First-principles data

MACE-MPA-0+D3(BJ) (machine-learned potential) run on Al₄ZrSiO₁₀ (space group Amm2) finished: shear modulus (Hill average) = 79.54 GPa, Young's modulus (Hill average) = 209.5 GPa, highest zone-centre vibration of the computed cell = 920.4 cm⁻¹, Poisson's ratio (Hill average) = 0.317, longitudinal speed of sound in a polycrystal = 8.736 km/s, transverse speed of sound in a polycrystal = 4.520 km/s
GGA-PBEsol run on CuAu-type CuInS₂ finished: shear modulus (Hill average) = 26.43 GPa, Young's modulus (Hill average) = 71.10 GPa, elastic constant C11 = 124.1 GPa, elastic constant C12 = 41.70 GPa, elastic constant C13 = 65.01 GPa, elastic constant C33 = 97.09 GPa
SevenNet-l3i5 (machine-learned potential) run on Cu₂ZnGeSeS₃ (space group Cm) finished: shear modulus (Hill average) = 24.68 GPa, Young's modulus (Hill average) = 65.91 GPa, highest zone-centre vibration of the computed cell = 323.2 cm⁻¹, energy of mixing from Cu2ZnGeSe4 and Cu2ZnGeS4 in the I-42m structure = 4.224 meV/atom, Poisson's ratio (Hill average) = 0.336, longitudinal speed of sound in a polycrystal = 4.655 km/s
PET-MAD-S 1.6 (machine-learned potential) run on HgZn₅S₆ (space group C222) finished: shear modulus (Hill average) = 28.52 GPa, Young's modulus (Hill average) = 75.48 GPa, Poisson's ratio (Hill average) = 0.323, longitudinal speed of sound in a polycrystal = 4.749 km/s, transverse speed of sound in a polycrystal = 2.426 km/s, elastic Debye temperature = 295.4 K
PET-OMAD-S (machine-learned potential) run on BaCa₂Bi₂ (space group P3̄m1) finished: shear modulus (Hill average) = 14.91 GPa, Young's modulus (Hill average) = 37.82 GPa, elastic constant C11 = 47.01 GPa, elastic constant C12 = 19.32 GPa, elastic constant C13 = 20.72 GPa, elastic constant C33 = 32.82 GPa
PET-MAD-S 1.6 (machine-learned potential) run on W3MoN4 (space group Pm) finished: shear modulus (Hill average) = 72.27 GPa, Young's modulus (Hill average) = 198.2 GPa, Poisson's ratio (Hill average) = 0.371, longitudinal speed of sound in a polycrystal = 5.349 km/s, transverse speed of sound in a polycrystal = 2.422 km/s, elastic Debye temperature = 356.6 K
GGA-PBEsol run on In3PAsSb (space group Cm) finished: shear modulus (Hill average) = 24.61 GPa, Young's modulus (Hill average) = 63.88 GPa, Poisson's ratio (Hill average) = 0.298, Vickers hardness (empirical estimate) = 3.716 GPa, longitudinal speed of sound in a polycrystal = 3.977 km/s, transverse speed of sound in a polycrystal = 2.133 km/s
MACE-MPA-0 (machine-learned potential) run on Ta₂AlW₆Ti₃ (space group Imm2) finished: shear modulus (Hill average) = 80.94 GPa, Young's modulus (Hill average) = 215.0 GPa, highest zone-centre vibration of the computed cell = 298.5 cm⁻¹, energy of mixing from TaW2Ti and AlW2Ti in the Imm2 structure = 13.74 meV/atom, Poisson's ratio (Hill average) = 0.328, longitudinal speed of sound in a polycrystal = 4.781 km/s
PET-OMAD-S (machine-learned potential) run on Al₄P₂AsSb (space group I4̄2m) finished: shear modulus (Hill average) = 36.30 GPa, Young's modulus (Hill average) = 92.75 GPa, elastic constant C11 = 103.1 GPa, elastic constant C12 = 54.16 GPa, elastic constant C13 = 52.47 GPa, elastic constant C33 = 100.5 GPa
PET-MAD-S 1.6 (machine-learned potential) run on Pt₇Al (space group Fm3̄m) finished: shear modulus (Hill average) = 65.43 GPa, Young's modulus (Hill average) = 178.9 GPa, elastic constant C11 = 290.0 GPa, elastic constant C12 = 192.3 GPa, elastic constant C44 = 79.57 GPa, Poisson's ratio (Hill average) = 0.367
PET-OMAD-S (machine-learned potential) run on SrFe₂P₂ (space group I4/mmm) finished: shear modulus (Hill average) = 57.56 GPa, Young's modulus (Hill average) = 142.3 GPa, elastic constant C11 = 216.3 GPa, elastic constant C12 = 62.45 GPa, elastic constant C13 = 61.91 GPa, elastic constant C33 = 86.73 GPa
HSE06 run on CaMgFe₄O₆ (space group C2/m) (remark: doubtful: the cell is unstable against strain in DFT) finished: shear modulus (Hill average) = 59.43 GPa, Young's modulus (Hill average) = 158.0 GPa, Poisson's ratio (Hill average) = 0.329, longitudinal speed of sound in a polycrystal = 6.816 km/s, transverse speed of sound in a polycrystal = 3.440 km/s, elastic Debye temperature = 523.1 K
PET-OMat-S (machine-learned potential) run on Nb₂NiAl₃ (space group R3̄m) finished: shear modulus (Hill average) = 104.7 GPa, Young's modulus (Hill average) = 255.0 GPa, elastic constant C11 = 284.8 GPa, elastic constant C12 = 62.01 GPa, elastic constant C13 = 93.42 GPa, elastic constant C33 = 292.1 GPa
PET-OMat-S (machine-learned potential) run on Nb₂Rh (space group I4/mcm) finished: shear modulus (Hill average) = 37.05 GPa, Young's modulus (Hill average) = 104.5 GPa, elastic constant C11 = 249.1 GPa, elastic constant C12 = 193.4 GPa, elastic constant C13 = 139.3 GPa, elastic constant C33 = 295.7 GPa
PET-OMat-S (machine-learned potential) run on Ga₃Al₂N₄P (space group Cm) finished: shear modulus (Hill average) = 82.11 GPa, Young's modulus (Hill average) = 206.7 GPa, Poisson's ratio (Hill average) = 0.258, Vickers hardness (empirical estimate) = 12.40 GPa, longitudinal speed of sound in a polycrystal = 7.423 km/s, transverse speed of sound in a polycrystal = 4.237 km/s
MACE-MPA-0+D3(BJ) (machine-learned potential) run on C₆N₆O₃ (space group P6₃/m) finished: shear modulus (Hill average) = 5.71 GPa, Young's modulus (Hill average) = 15.27 GPa, elastic constant C11 = 26.86 GPa, elastic constant C12 = 6.99 GPa, elastic constant C13 = 11.82 GPa, elastic constant C33 = 25.88 GPa
PET-OMat-S (machine-learned potential) run on NbRu₂RhAl₂ (space group P4mm) finished: shear modulus (Hill average) = 84.22 GPa, Young's modulus (Hill average) = 221.2 GPa, elastic constant C11 = 275.1 GPa, elastic constant C12 = 136.9 GPa, elastic constant C13 = 162.1 GPa, elastic constant C33 = 315.4 GPa
MACE-MPA-0 (machine-learned potential) run on Zr₄PtAg (space group P4/mmm) finished: shear modulus (Hill average) = 47.22 GPa, Young's modulus (Hill average) = 125.2 GPa, elastic constant C11 = 212.2 GPa, elastic constant C12 = 106.2 GPa, elastic constant C13 = 107.8 GPa, elastic constant C33 = 109.5 GPa
SevenNet-l3i5 (machine-learned potential) run on Hf5Cd (space group P4/mmm) finished: shear modulus (Hill average) = 26.93 GPa, Young's modulus (Hill average) = 73.68 GPa, elastic constant C11 = 122.5 GPa, elastic constant C12 = 79.62 GPa, elastic constant C13 = 78.32 GPa, elastic constant C33 = 121.3 GPa
GGA-PBEsol run on La7YSe12 (space group C2) finished: shear modulus (Hill average) = 18.05 GPa, Young's modulus (Hill average) = 46.75 GPa, highest zone-centre vibration of the computed cell = 201.1 cm⁻¹, energy of mixing from La2Se3 and Y2Se3 in the Fddd structure = -0.421 meV/atom, Poisson's ratio (Hill average) = 0.295, longitudinal speed of sound in a polycrystal = 3.518 km/s
MACE-MPA-0 (machine-learned potential) run on CuNi2Si (space group P4/mmm) finished: shear modulus (Hill average) = 75.64 GPa, Young's modulus (Hill average) = 200.2 GPa, highest zone-centre vibration of the computed cell = 290.9 cm⁻¹, Poisson's ratio (Hill average) = 0.323, longitudinal speed of sound in a polycrystal = 6.084 km/s, transverse speed of sound in a polycrystal = 3.110 km/s
PET-OMAD-S (machine-learned potential) run on Ga₅P₃Sb₂ (space group Imm2) finished: shear modulus (Hill average) = 35.42 GPa, Young's modulus (Hill average) = 89.70 GPa, Poisson's ratio (Hill average) = 0.266, Vickers hardness (empirical estimate) = 5.348 GPa, longitudinal speed of sound in a polycrystal = 4.749 km/s, transverse speed of sound in a polycrystal = 2.680 km/s
GGA-PBEsol run on NiNb2O6 (space group C2/m) finished: shear modulus (Hill average) = 44.78 GPa, Young's modulus (Hill average) = 119.2 GPa, largest spin moment on one atom = 1.553 μB, Poisson's ratio (Hill average) = 0.331, longitudinal speed of sound in a polycrystal = 5.784 km/s, transverse speed of sound in a polycrystal = 2.905 km/s
GGA-PBEsol run on GaBP₂ (space group P4̄m2) finished: shear modulus (Hill average) = 83.90 GPa, Young's modulus (Hill average) = 203.2 GPa, elastic constant C11 = 234.4 GPa, elastic constant C12 = 34.48 GPa, elastic constant C13 = 72.49 GPa